Simulation summary

1. wurtzite AlN, Re$_\text{Al}$, N↑ − N↓ equivalent to 1 μB at q = +3 and 2 μB at q = +2: DFT-r2SCAN configuration-coordinate difference ΔQ between the q = +3 and q = +2 equilibrium geometries 1.05 amu^½ Å, max. atomic displacement, +3/+2 0.07 Å